Calculated properties

| Crystal | Symmetry | System | Functional | Result |
|---|---|---|---|---|
| B2 ScZn(110) | Pm-3m, no. 221 | t_film = 11.7 Å | DFT-r2SCAN | average distance from each atom to its closest neighbor 2.859 Å; distance between the top and bottom atomic planes of the slab 9.436 Å; minimum nearest-neighbour distance 2.842 Å |
| La2Rh3Ge | P63/mmc | (10-10) surface, 9.7 Å film | DFT-r2SCAN | average distance from each atom to its closest neighbor 2.678 Å; distance between the top and bottom atomic planes of the slab 8.431 Å; minimum nearest-neighbour distance 2.510 Å |
| TiTe2 | P63mc | sheet, 3 layers | r2SCAN+D3(BJ) | average distance from each atom to its closest neighbor 2.763 Å; out-of-plane distance between the outermost atoms 17.02 Å; mean interlayer spacing ⟨d⟩ 6.795 Å |
| rhombohedral RaWF6(11-20) | R-3m, no. 166 | t_film = 3.8 Å | DFT-r2SCAN | average distance from each atom to its closest neighbor 2.067 Å; distance between the top and bottom atomic planes of the slab 2.754 Å; minimum nearest-neighbour distance 1.944 Å |
| rhombohedral BaBi2O4 | R-3m, no. 166 | 2D sheet, 1 layer thick | HSE06+D3 | average distance from each atom to its closest neighbor 2.185 Å; out-of-plane distance between the outermost atoms 6.631 Å; length of lattice vector a 4.003 Å |
| monoclinic Pb6S5Te(100) | C2/m, no. 12 | t_film = 10.4 Å | DFT-HSE06 | average distance from each atom to its closest neighbor 2.788 Å; distance between the top and bottom atomic planes of the slab 9.720 Å; minimum nearest-neighbour distance 2.593 Å |
| triclinic ZrSe2Br2 | P-1, no. 2 | 2D sheet, 1 layer thick | HSE06+D3 | average distance from each atom to its closest neighbor 2.559 Å; out-of-plane distance between the outermost atoms 4.257 Å; length of lattice vector a 6.809 Å; unit-cell edge length b 12.42 Å |
| tetragonal ZrWO4(110) | I4_1/amd, no. 141 | t_film = 3.5 Å | DFT-r2SCAN | average distance from each atom to its closest neighbor 2.000 Å; distance between the top and bottom atomic planes of the slab 2.123 Å; minimum nearest-neighbour distance 1.987 Å |
| monoclinic ScInZnSe3(010) | P2_1/m, no. 11 | t_film = 3.9 Å | DFT-r2SCAN | average distance from each atom to its closest neighbor 2.530 Å; distance between the top and bottom atomic planes of the slab 2.954 Å; minimum nearest-neighbour distance 2.356 Å |
| orthorhombic MgSc3Zn(001) | Cmcm, no. 63 | t_film = 9.4 Å | DFT-r2SCAN | average distance from each atom to its closest neighbor 2.889 Å; distance between the top and bottom atomic planes of the slab 8.331 Å; minimum nearest-neighbour distance 2.748 Å |
| tetragonal CaLaS2(110) | P4/mmm, no. 123 | t_film = 14.3 Å | DFT-r2SCAN | average distance from each atom to its closest neighbor 2.848 Å; distance between the top and bottom atomic planes of the slab 11.88 Å; minimum nearest-neighbour distance 2.773 Å |
| tetragonal TaNb2W3(110) | P4/mmm, no. 123 | t_film = 4.5 Å | DFT-r2SCAN | average distance from each atom to its closest neighbor 2.657 Å; distance between the top and bottom atomic planes of the slab 2.344 Å; minimum nearest-neighbour distance 2.653 Å |